DFT results

Q: What does r2SCAN+D3(BJ) give for palladium tin sulfide (PdSnS4) (No. 12)?
A: The lowest ω_opt(Γ) (< 0 if imaginary) is 111.6 cm⁻¹.

Task: estimate the r2SCAN result for lanthanum platinum aluminum germanide (LaPtAl4Ge2) (No. 166).
Answer: V/N 20.5 Å3/atom